Simulation summary

Compound, Symmetry, Case, Method, Result
MgO, Fm-3m, As on Mg's site, r²SCAN, "distance between As and its nearest neighbor O in the +3 charge state 1.86 Å; As off-site displacement, q = +3 0.01 Å; distance between As and its nearest neighbor O in the -1 charge state 2.08 Å; As off-site displacement, q = -1 0.62 Å; distance between As and its nearest neighbor O in the -2 charge state 2.05 Å; As off-site displacement, q = -2 0.73 Å"
alpha-quartz SiO2, No. 154, As atom occupying an O lattice site, r²SCAN, "distance between As and its nearest neighbor O in the +4 charge state 1.93 Å; As off-site displacement, q = +4 1.49 Å; distance between As and its nearest neighbor O in the +3 charge state 1.99 Å; As off-site displacement, q = +3 1.42 Å; distance between As and its nearest neighbor O in the +2 charge state 2.07 Å; As off-site displacement, q = +2 1.10 Å"
ordered Hf0.5Zr0.5O2, No. 2, "As atom occupying a Zr lattice site, ordered alloy", HSE, "distance between As and its nearest neighbor O in the +1 charge state 1.80 Å; As off-site displacement, q = +1 0.26 Å; distance between As and its nearest neighbor O in the -1 charge state 1.82 Å; As off-site displacement, q = -1 0.39 Å"
ferroelectric LiNbO3, R3c, As on Nb's site, HSE, "distance between As and its nearest neighbor O in the +4 charge state 1.66 Å; As off-site displacement, q = +4 1.02 Å; distance between As and its nearest neighbor O in the +2 charge state 1.66 Å; As off-site displacement, q = +2 0.62 Å; distance between As and its nearest neighbor O in the 0 charge state 1.78 Å; As off-site displacement, q = 0 0.04 Å"